DFT results

According to HISS, O_i near the a-Al2O3/a-InGa3Zn2O8 interface (1.6 Å into the amorphous InGa3Zn2O8 from interface 2, bonded to 1 O at charge +2, bonded to 2 Ga + 1 Zn at charge -2) (remark: one site in one model; includes a wider rearrangement of the stack; the same calculation in HSE06 missed its lab check) has a 0/-2 trap level above the valence band edge of amorphous InGa3Zn2O8 of 2.32 eV.